LDA run on tetragonal ZrO2 in P42/nmc with Gd at 12.5% and Ti at 6.25% of the cation sites and O vacancies at 3.12% of the O sites for charge neutrality, zero stress, one Zr26Gd4Ti2O62 special quasirandom structure (SQS) (remark: the same calculation in r2SCAN+rVV10 missed its lab check; the polar phase is strongly distorted) finished: energy difference from the polar Pca2_1 phase, E − E(Pca2_1) = -45.9 meV per formula unit
scalar-relativistic MP2 run on an isolated pair of neutral Zr and Ag atoms, lowest electronic state found, spin-unrestricted (remark: unlike r2SCAN's) finished: net unpaired electron count at an internuclear distance of 0.4 Å = 1, net unpaired electron count at an internuclear distance of 0.45 Å = 3, net unpaired electron count at an internuclear distance of 0.5 Å = 5
r2SCAN+rVV10 run on bare Ru(0001), bis(ethylbenzene)molybdenum adsorbed, 1.01 nm² cell (remark: a structure isn't fully relaxed; crowded by its periodic images; the adsorbed molecule has a nearly broken bond) finished: energy of molecular adsorption, with negative values meaning bound = -3.41 eV
ωB97M-V//PBE0-D3(BJ) run on the gas-phase reaction AlEt2Cl + NH3 → AlEtCl(NH2) + C2H6 (remark: not checked against measurements; the barrier from the reactants' complex may be much higher) finished: single-step enthalpy barrier at 298 K from separated reactants = 14.0 kJ/mol, single-step Gibbs energy of the transition state relative to separated reactants at 298 K and 1 bar = 60 kJ/mol, single-step Gibbs energy of the transition state relative to separated reactants at 500 K and 1 bar = 91 kJ/mol, single-step Gibbs energy of the transition state relative to separated reactants at 700 K and 1 bar = 122 kJ/mol
PBEsol (partly with r2SCAN force constants) + T-matrix and Boltzmann transport run on zinc-blende GeSi (F-43m), In on Si's site, ordered model, charge -1, no free-carrier scattering, 1e20 defects/cm³, 300 K, relaxation-time approximation (remark: the same calculation in r2SCAN missed its lab check on dopants that give free carriers; the real, disordered material conducts heat much less well) finished: frequency below which phonons carry 50% of the heat = 1.3 THz, phonon mean-free-path threshold below which 50% of heat conduction occurs = 510 nm
r2SCAN on rescaled PBEsol geometries run on Co (cobalt) (#194), cleavage through a sheet of interstitial H in the (0001) plane, 9.56 H atoms/nm² (1 per 2 primitive surface cells), charge-neutral supercell, cleaved between atomic layers 1.98 Å apart (remark: not checked against measurements) finished: relaxed work of separation W_sep (both surfaces combined) = 3.40 J m⁻²
B3LYP-D4/C-PCM run on first intermediate in the aqueous cleavage of the Ge-O bond of GeF3-OSiH3 (a cluster model of SiGe's oxide) by OH⁻, 3 further explicit waters, etchant at 1 mol/L, associative path; at this point: adduct finished: germanium–oxygen separation along the bond to the leaving group = 1.800 Å
scalar-relativistic MP2 run on neutral N atom interacting with a neutral Zn atom in vacuum, lowest-energy electronic solution found, classical scattering integral over the repulsive part of the pair potential, energy as E_CM (remark: not checked against measurements; less sure, as one determinant describes the pair poorly) finished: transport cross-section σ_tr at E = 100 eV = 2.14 Å², transport cross-section σ_tr at E = 300 eV = 1.19 Å², transport cross-section σ_tr at E = 1000 eV = 0.580 Å², transport cross-section σ_tr at E = 3000 eV = 0.250 Å²